[PBE] Co1 La2 Os2 in Cmce, No. 64: total magnetic moment per atom = 0.00 μB per atom